DFT results

The Bi–C complex (Bi(Ge)–C(Ge)) in diamond-cubic Ge (at the measured lattice, charge 0, spin 1/2, about C3v symmetry, nucleus: C with 3 Ge at 2.03 to 2.04 Å and 1 Bi at 2.56 Å, part of the defect and with the most spin) was studied in PBEsol on HSE06 geometries, where its isotropic ¹³C hyperfine coupling constant equals 118 MHz, its b(¹³C) (where A∥ = a + 2b) equals 19.4 MHz and its spin density integrated over the atom's Voronoi cell equals 0.233 electrons. The Au interstitial (Au(i)) in monoclinic BiSbTe3 (space group P2/m) (chemically ordered alloy) was studied in HSE06, where its closest gold–tellurium distance, charge state +1 equals 2.61 angstrom. Within harmonic transition-state theory on rev-vdW-DF2, the transfer of one hydrogen atom from CH2* to the surface, leaving CH*, on IrAl(110) (Al/Ir-terminated, 5.9 preadsorbed Al(CH3)/nm²) (supercell area of 1.02 nm²) (remark: this method missed its lab check on clean surfaces' barriers; the layer rearranges into a higher form than its reference, and a lower one may exist; may be too fast, as any rise to the separated fragments isn't counted) is found to have a base-10 logarithm of the forward reaction rate constant in s⁻¹ at 200 °C of 6.1, a base-10 logarithm of the forward reaction rate constant in s⁻¹ at 300 °C of 7.4 and a base-10 logarithm of the forward reaction rate constant in s⁻¹ at 400 °C of 8.3. the solution-phase reaction CH3C(O)OOH + SiF3(SiH2PH2) → CH3COOH + SiF3(OSiH2PH2) (solvent: water) (undissociated solutes at 1 mol L⁻¹ in pure water, no explicit solvent molecules) was studied in LC-ωPBE-D3(BJ)/SMD//B3LYP-D4 (remark: checked against only a few measurements), where its ΔG at 25 °C equals -530.4 kJ mol⁻¹. Within r2SCAN + one-dimensional multiphonon theory with HSE06 coupling, Ir incorporated on the Zn sublattice (Ir(Zn)) in wurtzite ZnO (space group P63mc) (M_tot = 1 μ_B at q = +2, M_tot = 2 μ_B at q = +1) (remark: depends on where the coupling is taken; such values missed their lab check badly, and real capture can be far faster) is found to have a hole capture cross section by direct multiphonon emission at 300 K for the defect in charge state +1 of 2.4e-17 cm². a substitutional silicon defect (Si_C) near the SiO2-on-SiC interface (4H polytype, (11-20) plane) (3.8 Å inside the 4H-SiC as measured from interface 1, site with 4 bonds to Si) was studied in TASK (remark: one site in one model; the same calculation in HSE06 missed its lab check), where its defect effective U parameter centered on charge state +1 equals 0.39 eV. Within optB88-vdW//rev-vdW-DF2, the reaction Mo(CH2CHCH2)4* + O* → Mo(CH2CHCH2)3* + CH2CH(CH2)O* on Mo(110) precovered with 9.1 O per nm² (1.75 nm² cell) (remark: the same calculation in rev-vdW-DF2 missed its lab check on clean surfaces' barriers; the barrier may be far too high, as the path may not begin at the reactant's lowest pose; the path's real top is probably higher; only an estimate, as no saddle converged; it binds differently on the clean surface; the clean surface's cell may differ in width; the clean surface's value is doubtful) is found to have a transition-state energy relative to that on the clean surface, both referenced to the gas phase of 1.82 eV. The reaction Ga(CH3)3(g) → Ga(CH3)2* + CH3* (dissociative adsorption) at neighbouring atoms of two dimers in one row (bare Si and bare Si) on otherwise hydrogen-terminated Si(001) 2x1 surface (2.36 nm² supercell) was studied in HSE06-D3(BJ)//r2SCAN+rVV10 (remark: not checked against measurements), where its precursor-state adsorption energy before reaction (negative = bound) equals -0.82 eV and its overall reaction energy, from the separated reactants to the product equals -3.16 eV. the dissociation of WCl5(NiPr2) into WCl4(NiPr2) and Cl in the gas phase was studied in ωB97M-V//ωB97X-D3(BJ) (remark: not checked against measurements), where its BDE(0 K) equals 1.64 eV. Within LAK on r2SCAN geometries, an In atom (bonded to 6 O; 3.06 Å from the defect) at interstitial H (charge -1; as a hydroxyl; nearest metals In at 2.7 Å, In at 2.8 Å, In at 2.8 Å, In at 3.0 Å and In at 3.0 Å) in amorphous oxide with a metal composition of In:Ga:Zn = 10:1:1 (remark: such values missed their lab check, which had only other elements; a learned potential made the glass; metals trap two of the electrons, and in HSE06 such forms are almost never as stable as charge +1; includes a lasting rearrangement of the glass) is found to have a ¹¹⁵In NMR quadrupolar coupling parameter C_Q of 184 MHz. Within r2SCAN, a Ga atom (bonded to 4 O at 1.80 to 1.89 Å) in amorphous oxide with a metal composition of In:Ga:Zn = 2:1:2 (melt-quench model no. 7, without defects) (remark: such values missed their lab check; a learned potential made the glass) is found to have a quadrupole interaction constant C_Q of the ⁷¹Ga nucleus of 15.2 MHz and an asymmetry parameter η of the electric field gradient tensor of 0.10. Within rev-vdW-DF2, the band of the symmetric Si-C stretch of CH3 bonded to Si (one mode per cell) at the reacting site after the step SiMe3(NMe2) → SiMe3* + NMe2* on Ru(0001), with a quarter layer of O in hcp hollows (2×2) (1.0 nm² cell) (remark: not checked against measurements; the product may have lower forms) is found to have an absolute IR intensity A per cell (E-field perpendicular to the surface) of 0.2 km/mol.